Computed values

* Mn9SiGe2 in P-3m1, trigonal: GGA-PBEsol bulk modulus 225 GPa
* Ag2AuVS4 (silver gold vanadium sulfide) in I-42m, tetragonal, neutral vanadium-on-gold antisite defect, 32-atom cell: PBEsol+DMFT largest long-lived d-shell local moment in the paramagnetic state 2.364 μB, max. d-shell μ_inst 2.657 μB
* Mg4IrPtSi2 (magnesium iridium platinum silicide) in P-6m2, hexagonal, (11-20) surface, 10.5 Å film: r²SCAN E_surf 1.3 J/m^2
* ZrAuGe2 (zirconium gold germanide) in P4/nmm, tetragonal: GGA-PBEsol bulk modulus 130 GPa